{"formula": "initially bare ZrN(100) after substitution of 4.8 N per nm², each by 2 O", "case": "reaction N(surface) + O2(g) → 2 O(surface) + 1/2 N2(g), surface unit cell of 0.84 nm²", "xc": "RPBE//r2SCAN+rVV10", "remark": "not checked against measurements; a rebuilt layer, which a real surface needn't reach", "avg. reaction energy, zero to current coverage [eV]": -5.91}
{"formula": "single Na adatom on uncoated GaN(10-10)", "xc": "transition-state theory on HSE06//r2SCAN+rVV10", "remark": "the same calculation in r2SCAN+rVV10 missed its lab check on barriers; the prefactor is assumed, and may be tenfold off", "per-path rate constant for hopping in the lowest-barrier direction at 25 °C [s⁻¹]": 1.1e+10, "per-path rate constant for hopping in the lowest-barrier direction at 100 °C [s⁻¹]": 4.9e+10, "per-path rate constant for hopping in the lowest-barrier direction at 250 °C [s⁻¹]": 2.9e+11}
{"formula": "oxygen vacancy in amorphous In–Si–O (In:Si = 14:1)", "xc": "HISS", "remark": "a learned potential made the glass; leaves out levels buried in the valence band; some of its traps are shallow in r2SCAN, and may ionise in a larger cell", "standard deviation over sites of the occupied Kohn-Sham defect level, charge 0 [eV]": 0.59}
{"formula": "ZnSe:Sb (F-43m, N_Sb = 6.9×10²⁰ cm⁻³, 3.12% of Se sites)", "case": "periodic doping, neutral charge state, lattice vectors held at pristine r2SCAN values, -43m symmetry at the dopant, SOC off", "xc": "TASK on r2SCAN geometries", "remark": "not checked against measurements; another form is close in energy, and other methods may prefer it; its carriers are neither clearly free nor bound; the valence band edge is ill-defined", "calculated average energy above Ev of the dopant-induced gap band in the minority-spin channel [eV]": 0.38, "calculated low-energy edge of the spin-minority impurity band (IB) in the forbidden gap, measured from the VB top [eV]": 0.20, "calculated upper edge of the minority-spin impurity band in the gap, measured from the valence band maximum [eV]": 0.52, "minority-spin in-gap impurity band filling [%]": 67, "Sb site-projected character of the minority-spin impurity band (IB) within the bandgap [%]": 39, "projection of the spin-down (minority) in-gap impurity band onto the atoms adjacent to Sb [%]": 18}
{"formula": "low-cristobalite SiO2(101) (single-silanol coverage: 4.9 nm⁻²)", "case": "band of the antisymmetric C-H stretch of CH3 bonded to N (the lower in wavenumber of 2 such; 4 modes per cell) at the reacting site after the step O-SiMe3* + SiH(NMe2)3 → O-SiH(NMe2)2* + SiMe3(NMe2) (earlier: SiMe3(NMe2) binds at O-H and loses NMe2 as HNMe2), 1.6 nm² supercell", "xc": "DFT (PBEsol)", "remark": "the product may have lower forms", "mean bond length ⟨r⟩ of the stretching bonds [Å]": 1.108}
{"formula": "Zn at the Rh(111)/TiN(001) coincidence interface", "case": "Γ = 1/1.00 atoms/nm², 16:11 interface supercell, twisted by 4.3°, TiN lattice strained 2.4% and -0.8%", "xc": "RPBE", "remark": "not checked against measurements; an idealized interface, with no sites tried inside the TiN", "solute segregation energy to the lowest-energy site from a substitutional site in bulk Rh (negative if bound) [eV]": -0.18}
{"formula": "a shorted capacitor of polar (Pca21) Hf0.5Zr0.5O2 (001) between Mo(110) electrodes", "case": "8 cation planes thick, ordered alloy, bcc Mo strained to fit the film, single domain, polarization counted from cubic fluorite, with Si in place of all the outermost cations at its top interface", "xc": "TASK on r2SCAN+rVV10 geometries", "remark": "not checked against measurements; an interface reacted; such voltages were far off in lab checks, mostly with the wrong sign", "built-in bias from the top-minus-bottom electron barrier difference at zero electric displacement [V]": -0.22}
{"formula": "Ta(CH3)3Cl2 adsorbed on Si-terminated TaSi2(10-12) precovered with 17.7 Ta per nm²", "case": "1.53 nm² cell", "xc": "rev-vdW-DF2", "remark": "this method missed its lab check on clean surfaces; the surface itself rearranges; it may split as it lands; the layer has a lower arrangement that the search missed", "adsorbate binding energy (negative = attractive) [eV]": -5.17, "change in E_ads with respect to the pristine surface (positive = less strongly bound) [eV]": -3.92}
{"formula": "uncovered (110) face of tungsten", "case": "C atom (bonded to H and 2 C, and to 2 W of the surface) of intact adsorbed tricarbonyl(1,3-cyclohexadiene)ruthenium, adsorption density 0.88 nm⁻²", "xc": "r2SCAN on r2SCAN+rVV10 geometries", "remark": "partly dissociated, with a bond stretched by over 18%", "atoms-in-molecules (AIM) charge on C in the ground state [e]": -0.33, "final-state Bader charge of C, including the core-hole charge [e]": -1.22, "extra electrons in the adsorbate's Bader volumes with the core hole relative to the ground state (overestimate of charge transfer)": 0.83}
{"formula": "the reactant complex of the gas-phase ligand exchange NbI5 + SiH(CH3)3 → NbHI4 + SiI(CH3)3", "case": "singlet", "xc": "PW6B95-D3(BJ)//ωB97X-D3(BJ)", "remark": "not checked against measurements", "enthalpy change from the free reactants at 298 K [kJ/mol]": -56.2}
{"formula": "gaseous WOS2", "case": "name: oxodisulfidotungsten", "xc": "binary-encounter-Bethe (BEB) theory on G0W0 levels//ωB97X-D3(BJ)", "remark": "not checked against measurements", "peak electron-impact total ionization cross section (TICS) [Å²]": 14.5, "electron kinetic energy at the ionisation cross-section peak (E_peak) [eV]": 66}
{"formula": "reaction Al(CH3)3* → Al(CH3)2* + CH3* on Al-terminated γ-TiAl(110) precovered with 6.6 I per nm²", "case": "1.37 nm² surface supercell", "xc": "harmonic transition-state theory on RPBE//rev-vdW-DF2", "remark": "the surface itself rearranges; the saddle has no imaginary mode on a rigid slab; the layer rearranges into a higher form than its reference, and a lower one may exist; may include a further rebuilding of the surface; getting through the layer probably has a higher barrier; may be too fast, as any rise to the separated fragments isn't counted; the reactant is unbound in this method, so this means little", "log10 of the forward rate constant in s⁻¹ at 200 °C": -23.6, "log10 of the forward rate constant in s⁻¹ at 300 °C": -17.9, "log10 of the forward rate constant in s⁻¹ at 400 °C": -13.9}